DFT results

Within PBEsol+DMFT, a (010) film of MgNi5 (about 11 Å thick, with Pt for the outermost Ni) is found to have a largest lasting moment of a d shell in the paramagnet of 0.287 μB, a largest instantaneous moment of a d shell of 1.010 μB and a mass enhancement of the quasiparticles of 1.909.